HCOOH(ad) → HCOO(ad) + H(ad) on Cp/Mo(321) (Cp precoverage 2.4 × 10¹⁴ cm⁻²), A = 1.67 nm² by RPBE//rev-vdW-DF2 (remark: not checked against measurements; the layer has a lower arrangement that the search missed) => Δ_rE for separately adsorbed species -1.37 eV
FSG dielectric (SiOF) with [F] = 7 at.% (Si₃₆F₈O₆₈), reaction Si-O + HBr → Si-Br + H-O of one molecule with one Si-O bond, one Si–O–Si linkage of 122° picked for low TS energy, reacting bond 1.62 Å, with 1 F and 3 O on the attacked Si and 2 Si on the leaving O by rev-vdW-DF2 on r²SCAN+rVV10 geometries (remark: the same calculation in r2SCAN+rVV10 missed its lab check on reaction energies; the glass is a bond-switching model; the attacked bond doesn't fully break) => product-state energy with the free molecule plus empty glass as the zero of energy (negative = more stable) 0.48 eV
the reaction SiH2Cl2* → SiHCl2* + H* on Si-terminated TaSi2(10-12) precovered with 11.8 Si per nm², 1.53 nm² cell by RPBE//rev-vdW-DF2 (remark: not checked against measurements) => Δ_rE for separately adsorbed species -1.24 eV
amorphous SiO₂ with a surface OH density of 4.1 nm⁻², reaction O-H* + O-Y(OH)2* → (O)2Y(OH)* + H2O (condensation; following O-H* + YCp3 → O-Y(C5H5)2* + CpH and then O-Y(C5H5)2* + H2O → O-Y(C5H5)(OH)* + CpH and then O-Y(C5H5)(OH)* + H2O → O-Y(OH)2* + CpH; the grafted Y is bonded to two O and one OH of the surface), simulation cell of area 1.45 nm² by rev-vdW-DF2//r²SCAN+rVV10 (remark: not checked against measurements; a surface group had already gained or lost an atom, unlike in the equation; may be largely strain; one patch of a glass that a learned potential made; the starting fragment isn't quite the equation's) => reaction energy to the separated products 0.84 eV, E_adsorbed products − E_reactants, before desorption -0.06 eV, E_des of the gas-phase product 0.89 eV
the reaction HI* → H* + I* on Ru(0001) precovered with 6.9 CH3 per nm², 1.02 nm² cell by r²SCAN+rVV10//rev-vdW-DF2 (remark: not checked against measurements) => Δ_rE for separately adsorbed species -2.31 eV
the reaction CoH(PF3)2* → CoH(PF3)* + PF3* on Co/Si-terminated CoSi2(110) by optB88-vdW//rev-vdW-DF2 (remark: this method puts whole depositions too far uphill) => Δ_rE for separately adsorbed species -0.72 eV
hydroxyl-covered wurtzite ZnO(0001) bearing 5.6 μ-OH per nm², etch step *Zn + *OH + HF(g) + H2O(g) → *Zn-F + H2O(g) + H2O(g) (HF turning OH into H2O, with H2O as the proton's relay), in-plane cell area of 1.08 nm² by RPBE//r²SCAN+rVV10 (remark: not checked against measurements; the polar slab has an unscreened field) => reaction energy from separated reactants to separated products at the most favorable site found -0.58 eV
Si₀.₅Ge₀.₅(100)-(2×1) slab with every dimer atom bonded to a single F, etch step (*Ge)GeF3 + *Ge-F → *Ge + *Ge + GeF4(g) (GeF4 leaving, with a neighbour's F; once the site has reacted with 2 F2), cell area 1.22 nm² by rev-vdW-DF2//r²SCAN+rVV10 (remark: not checked against measurements; one random arrangement of the alloy) => ΔE to the adsorbed final state, prior to desorption 0.85 eV
the reaction H2O* + Cl* → HCl* + OH* on Ni/Si-terminated NiSi(010) (axes b < a < c) by optB88-vdW//rev-vdW-DF2 (remark: not checked against measurements) => Δ_rE for separately adsorbed species 0.45 eV
SrTiO₃ in non-crystalline form, reaction Sr-O + HF → Sr-F + H-O of one molecule with one Sr-O bond, at one 2.54 Å Sr–O bond chosen for a low-energy product, with the attacked Sr bonded to 7 O and the leaving O bonded to 1 Ti and 3 Sr at 100°, 104° and 146° to the bond by r²SCAN on r²SCAN+rVV10 geometries (remark: the same calculation in r2SCAN+rVV10 missed its lab check on reaction energies; a learned potential made the glass; other bonds change too; the search is unsure in glasses with a metal; the molecule falls apart with no barrier; the attacked bond doesn't fully break) => product-state energy with the free molecule plus empty glass as the zero of energy (negative = more stable) -2.01 eV
otherwise clean Si(001)-2×1, with one P atom just under the site, reaction SiH2Cl* → SiH2* + Cl* (decomposition of an adsorbed fragment; the group's Cl moves to a surface Si atom that is three or more bonds from its site, and its Si atom bonds to a surface Si atom that is two bonds from its site) at the two atoms of one dimer (Si-SiH2Cl and Si-Cl), 2.36 nm² cell by HSE06-D3(BJ)//r²SCAN+rVV10 (remark: not checked against measurements; the reference surface relaxed to a lower form) => reaction energy, E(products) − E(reactants) -0.89 eV
the reaction Hf(NH3)(Cp)* → Hf(Cp)* + NH3* on Hf/N-terminated HfN(100) by RPBE//rev-vdW-DF2 (remark: this method puts whole depositions too far uphill) => Δ_rE for separately adsorbed species -0.61 eV
Al(C₂H₅)I(ads) → Al(C₂H₅)(ads) + I(ads) on Al/Cu-terminated θ-CuAl₂(101) by r²SCAN+rVV10//rev-vdW-DF2 (remark: this method puts whole depositions too far uphill) => Δ_rE for separately adsorbed species -0.27 eV
Al₂O₃(11̄02) (α phase) with a hydroxylated surface of 4.1 terminal and 4.1 bridging OH per square nanometre, etch step *Al + *OH + HF(g) + HF(g) → *Al-F + HF(g) + H2O(g) (HF turning OH into H2O, with a second HF as the proton's relay), in-plane cell area of 1.22 nm² by RPBE//r²SCAN+rVV10 (remark: not checked against measurements) => ΣE(isolated products) − ΣE(isolated reactants) -0.61 eV, ΔE_rxn from isolated reactants to adsorbed products (before desorption) -2.08 eV, product desorption energy (total for both gas molecules) 1.46 eV
amorphous Si3N4 with 4.3 NH2 and 4.3 NH per nm², reaction NH2* + H2S → SH* + NH3 (surface group's replacement), simulation cell of area 1.16 nm² by HSE06-D3(BJ)//r²SCAN+rVV10 (remark: not checked against measurements; its edge-sharing tetrahedra may be unusually reactive; one patch of a glass that a learned potential made; the by-product is still bonded) => E(adsorbed products before desorption) − E(separated reactants) 0.16 eV
Si(110), with one H on each top Si atom, etch step (*Si)(*SiH)2Si• + SF4(g) → (*Si)(*SiH)2SiF + SF3(g) (the dangling bond taking F from SF4), 1.25 nm² cell by rev-vdW-DF2//r²SCAN+rVV10 (remark: not checked against measurements; a structure isn't fully relaxed) => ΣE(isolated products) − ΣE(isolated reactants) -1.73 eV, desorption energy E_des of the volatile product 0.21 eV
surface reaction Ni(CH₃)Cl_ads → NiCl_ads + CH₃_ads over Ni(111) by RPBE//rev-vdW-DF2 (remark: this method puts whole depositions too far uphill) => Δ_rE for separately adsorbed species 0.24 eV
step NH₃* + Cl* → NH₂* + HCl* on Ir(111) with a preadsorbed Cl coverage of 7.8 nm⁻², A = 1.03 nm² by RPBE//rev-vdW-DF2 (remark: not checked against measurements; the layer rearranges into a higher form than its reference, and a lower one may exist; the search may have missed a lower arrangement of the layer) => Δ_rE for separately adsorbed species 0.98 eV
Br* + H₂O* → OH* + HBr* on Si-terminated Mo₅Si₃(110) by rev-vdW-DF2 (remark: not checked against measurements) => Δ_rE for separately adsorbed species 0.94 eV
reaction Si2H6* → 2 SiH3* on Si-terminated MnP-type RhSi(011) (axes b < a < c) precovered with 4.4 CH2CHCH2 per nm², A = 1.58 nm² by rev-vdW-DF2 (remark: not checked against measurements; an adsorbed state may be short-lived) => Δ_rE for separately adsorbed species -1.30 eV
HBr(ads) → Br(ads) + H(ads) on Mo₃Si(110) (Si termination) with 7.4 Br nm⁻² preadsorbed, A = 1.35 nm² by optB88-vdW//rev-vdW-DF2 (remark: not checked against measurements) => Δ_rE for separately adsorbed species 0.03 eV
dissociation of adsorbed AlH₂(acac) into AlH(acac)* and H* on Pt(111), acac: acetylacetonate by rev-vdW-DF2 (remark: this method puts whole depositions too far uphill; a pose with a barely broken bond is lower) => Δ_rE for separately adsorbed species -2.78 eV
surface reaction TiI₄* + SiI₃* → TiI₃* + SiI₄* on an Si-terminated (021) slab of C49-TiSi₂ (axes a < c < b) by rev-vdW-DF2 (remark: this method puts whole depositions too far uphill; the surface itself rearranges; an adsorbate has partly split) => Δ_rE for separately adsorbed species 1.29 eV
CHNH₂* dissociation to CNH₂* and H* on Mo/Si-terminated t-MoSi₂(110) by optB88-vdW//rev-vdW-DF2 (remark: not checked against measurements) => Δ_rE for separately adsorbed species -0.28 eV